r2SCAN meta-GGA predicts that Pb₅Zr₃Ti₂O₁₅ in Cmm2 has a valence-band separation E_v1 − E_v2 of 0.00 eV.
r2SCAN meta-GGA gives La₈PdSn₂ in C2/m an avg. Bader charge (La) of 0.73 e, an avg. Bader charge (Pd) of -2.07 e and an avg. Bader charge (Sn) of -1.90 e.